Calculated properties

With r2SCAN, we obtain for Sr2FeIrO6 (space group #2) a V/N of 12.2 Å3/atom. With r2SCAN, we obtain for VMoO2 (space group #166) a maximum local magnetic moment of 1.47 μB, a μ_0M_s of 0.00 T, a modulus of the electron spin polarization P(EF) of 0.00 % and a min(E_non-FM) − EFM of -66 meV per magnetic atom. Calculations on ScIrO4 (space group P21/c) with r2SCAN yield a maximum local magnetic moment of 0.68 μB, a μ_0M_s of 0.00 T and a min(E_non-FM) − EFM of -47 meV per magnetic atom. Calculations on Y4In2O (space group #11) with r²SCAN+rVV10 yield a density of 5.46 g cm⁻³, an energy relative to competing phases of 44 meV/atom, an E_coh per atom of 4.96 eV atom⁻¹ and a Fermi-level density of states of 0.33 per eV per atom. With r²SCAN+rVV10, we obtain for the (100) surface of Sb4Te3S3 (space group #8) (remark: from the mean of two unlike faces) an electron affinity (semilocal DFT) of 4.45 eV and an E_vac − E_VBM (semilocal DFT) of 4.68 eV. With HSE06, we obtain for TlTaBr3Cl3 (space group #160) a theoretical energy band gap of 2.83 eV. With r2SCAN, we obtain for the (310) surface of La4Bi2Te (space group #122) a surface energy σ of 0.76 J/m2. With the study of adsorption in HSE06 (starting from r²SCAN+rVV10's structures), we obtain for the (010) surface of Cu2HgSiTe3Se (space group #8) an oxygen adsorption energy calculated with the HSE06 hybrid functional of 0.64 eV, a sulfur adsorption energy calculated with the HSE06 hybrid functional of 0.06 eV and an E_ads(O) − E_ads(S) (HSE06) of 0.58 eV. With r2SCAN, we obtain for Bi2NiO6 (space group #136) a V/N of 12.5 Å3/atom. With r²SCAN+rVV10, we obtain for SrAg (space group P63/mmc) (remark: another defect is cheaper) a minimum swap energy ΔE_swap over pairs of unlike atoms of 2.08 eV. With r2SCAN, we obtain for lead zirconate (PbZrO3) (space group #55) a compression modulus of 125 GPa. In experiments on PbZrO3 (Pbam), the bulk modulus is 154 GPa (orthorhombic (I), Birch-Murnaghan fit with K' fixed at 4, high-pressure X-ray diffraction). Calculations on Ba3PdBi2 (space group Pnma) with r²SCAN+rVV10 yield a density of 6.95 g cm⁻³, an energy relative to competing phases of 4 meV/atom and an E_coh per atom of 3.75 eV atom⁻¹.